First-principles data

- In₂Ga₂SnO₈ (C2/m, No. 12): r2SCAN meta-GGA conduction-band effective mass 0.24 m_e
- KGaGeO₄ (C2, No. 5): DFT-LDA calculated energy band gap 2.65 eV
- HgZnSeTe (Pmn2₁, No. 31), +0.5% uniaxial strain parallel to [100]: DFT (PBEsol) volume per atom 28.0 Å^3/atom
- Ti₃Fe (P6₃/mmc, No. 194): optPBE-vdW (remark: doubtful: it includes the strain energy of another functional's geometry) ΔH_f 0.02 eV/atom
- Mn₄As₃ (C2/m, No. 12): r2SCAN meta-GGA (remark: not the ground state; doubtful) volume per atom 17.1 Å^3/atom
- MgH2 (Fm-3m): DFT (PBEsol) calculated energy band gap 0.00 eV
- Ba₂SrSn₃O₉ (Cmmm, No. 65): vdW-DF-C09 calculated direct gap E_g,dir 0.646 eV
- B20 manganese monosilicide: DFT (PBEsol) lattice parameter a 4.471 angstrom, volumetric mass density 6.170 g/cm³, average nearest-neighbor distance ⟨d_NN⟩ 2.260 angstrom, minimum first-shell coordination distance d_min of Mn 2.260 angstrom, first-shell Mn bond distance (max.) 2.742 angstrom [experimental value: a = 4.548 Å (B20 (FeSi type)), density 5.85 g/cm³ (X-ray)]
- V₃Ta₅ (P4/mmm, No. 123), (001)-plane biaxial strain: -1%: OFR2 calculated energy band gap 0.00 eV
- PbRuO₃ (Pnma, No. 62), at 8 gigapascals: DFT (PBEsol) (remark: doubtful: the cell's symmetry or starting geometry may have kept it from a lower structure) lattice parameter a 5.452 angstrom, lattice constant b 7.632 angstrom, c lattice constant 5.578 angstrom, minimum first-shell coordination distance d_min of Pb 2.423 angstrom, first-shell Pb bond distance (max.) 2.483 angstrom
- Hf₂Si (dihafnium silicide) (I4/mcm, No. 140): HSE06 hybrid DFT c33 287.5 GPa, c44 124.8 GPa, Poisson's ratio from the Hill-averaged bulk and shear moduli 0.203, speed of sound (longitudinal, polycrystalline) 5.078 km/s, polycrystalline shear wave velocity 3.101 km/s, Debye temperature Θ_D from the average sound velocity 384.2 K
- InV₄Cu₃O₁₂ (Im-3, No. 204): r2SCAN meta-GGA total magnetic moment per atom 0.10 Bohr magnetons per atom
- MgMo₅Te₈ (F-43m, No. 216): HSE06 hybrid DFT volume per atom 26.3 Å^3/atom
- TaFe₆In (P4/mmm, No. 123): PET-OMat-S (machine-learned potential) volume per atom 13.4 Å^3/atom
- LiSe (Cmce, No. 64): DFT (PBEsol) (remark: doubtful: it relaxed to a cell whose proportions differ from the given one's by over 8%) conduction-band effective mass 0.45 m_e
- Au₃Cu₂ (P-3m1, No. 164), +1.2% uniaxial strain parallel to [11-20]: BEEF-vdW DOS near E_F (about ±0.2 eV) 0.326 states/eV per atom, applied uniaxial stress (σ > 0 for tension) 0.033 GPa